First-principles data

| compound | space group | case | functional | remark | result |
|---|---|---|---|---|---|
| ordered In0.2Al0.8Sb | Imm2 | - | hybrid DFT (HSE06) | - | computed minimum direct band gap 1.717 eV; orientationally averaged effective hole mass (harmonic average) 0.213 mₑ |
| LaRuGe (lanthanum ruthenium germanide) | P4/nmm | - | r2SCAN+rVV10 | - | enthalpy of formation -0.74 eV per atom |
| TiSiO4 | P2/c | - | DFT (PBEsol) | - | Debye temperature ΘD from the average sound velocity 878.7 K |
| W2Mo2SiGe7 | I4mm | - | PET-OMat-S (machine-learned potential) | - | Hill shear modulus 128.4 GPa; Young's modulus E in the Hill approximation 304.5 GPa; highest Γ-point phonon frequency of the simulation cell 327.8 cm^-1; excess enthalpy over a mechanical mixture of P4/mmm WMoGe4 and P4/mmm WMoSi4 15.51 meV per atom; Voigt-Reuss-Hill Poisson ratio ν_VRH 0.186; speed of sound (longitudinal, polycrystalline) 5.771 km s⁻¹ |
| intermetallic LuRuIn5 | P4/mmm | - | HISS+SOC | - | computed Eg 0.00 eV |
| SiSbH | R3m | - | r2SCAN+D3(BJ) | - | enthalpy of formation 0.16 eV per atom |
| Ti4ZrCu | P4/mmm | - | DFT (PBEsol) | - | C33 144.2 GPa; C44 63.27 GPa; Drude plasma energy ħω_p averaged over directions 3.520 eV; Drude plasma frequency for light polarized in the basal plane 3.651 eV; unscreened plasma frequency along c 3.243 eV; direction-averaged ρλ 13.08 10⁻¹⁶ Ω m² |
| In3Ga3As4Sb2 | P3m1 | - | DFT (r2SCAN) | - | frequency of the lowest Γ-point optical mode (negative values denote imaginary frequencies) 27.35 cm^-1 |
| intermetallic Ru7Rh2 | P-31m | - | hybrid DFT (HSE06) | - | B0 341 GPa |
| CuAgMnSbS4 | I-4 | - | r2SCAN+rVV10 | doubtful: it includes the strain energy of another functional's geometry | enthalpy of formation -0.44 eV per atom |
| intermetallic TiCo2Pt | P4/mmm | biaxially strained by -2.25% in the (001) plane | DFT (r2SCAN) | doubtful | magnetic moment per atom 0.47 μ_B/atom |
| CrCu8 | I4/mmm | - | MACE-MPA-0 (machine-learned potential) | without LO-TO splitting | highest Γ-point phonon frequency 213 cm^-1 |
| Y2ZnGeO6 | R3 | - | hybrid DFT (HSE06) | - | enthalpy of formation -2.66 eV per atom |
| intermetallic CuIn4 | Pm-3m | - | DFT (LDA) | doubtful: it includes the strain energy of another functional's geometry | enthalpy of formation 0.17 eV per atom |
| Pt3Se4TeS | Cm | - | rVV10 | - | frequency of the lowest Γ-point optical mode (negative values denote imaginary frequencies) 84.54 cm^-1 |
| Cu2HgSiS4 | Pc | under +1.5% shear between [001] and [010] | hybrid DFT (HSE06) | - | frequency of the lowest Γ-point optical mode (negative values denote imaginary frequencies) 40.65 cm^-1 |
| BaSrSn2N4 (barium strontium tin nitride) | I-4 | - | r2SCAN+rVV10 | - | volume 17.5 Å^3/atom |
| AlB3N3As | Cm | cell parameters taken from AlB3N3P | hybrid DFT (HSE06) | doubtful | computed Eg 0.33 eV |
| Hf4AuC2As | P-6m2 | - | PET-OMat-S (machine-learned potential) | - | B0 163 GPa |
| Zr2CN | Pmma | - | hybrid DFT (HSE06) | doubtful: it includes the strain energy of another functional's geometry | enthalpy of formation -1.30 eV per atom |
| intermetallic CoNi3 | R-3m | biaxially strained by +0.8% in the (0001) plane | EAM (force field) | - | frequency of the lowest Γ-point optical mode (negative values denote imaginary frequencies) 20.01 cm^-1 |
| Ga7NAs6 | R3m | - | DFT (r2SCAN) | - | density 5.351 g cm⁻³; avg. NN distance rNN 2.342 angstrom; length of lattice vector a 3.912 angstrom; c 66.83 angstrom; ⟨dNN⟩ (As site, 4-fold coordination) 2.425 angstrom |
| spinel MgV2O4 | Fd-3m | +3% biaxial strain in the (001) plane | LDA (VWN) | not the ground state | computed Eg 0.00 eV |
| intermetallic MgCuGa | P-62m | - | hybrid DFT (HSE06) | - | computed Eg 0.00 eV |